Simulation summary

formula & space group & case & method & result \\
\hline
trigonal AlTaZrC & P$\bar{3}$m1, no. 164 & neutral vacant Zr site (VZr), calculated in a cell of 32 atoms & DFT (PBEsol) & density of states within about 0.4 eV of the Fermi level 0.477 states/eV per atom \\
trigonal Zn$_2$SeTe & P3m1, no. 156 & (11$\bar{2}$0) slab, t$_{film}$ = 8.4 Å & DFT (PBE) & ionization energy 5.5 eV \\
monoclinic AlGaInN$_3$ & P2$_1$, no. 4 & (100) slab, t$_{film}$ = 14.7 Å & PBE+D3 & calculated smallest direct gap 1.472 eV \\
Ge2Sb2Te5 & Cm & neutral Ge interstitial, 36-atom cell & DFT (PBE) & calculated gap between filled and empty levels 0.000 eV \\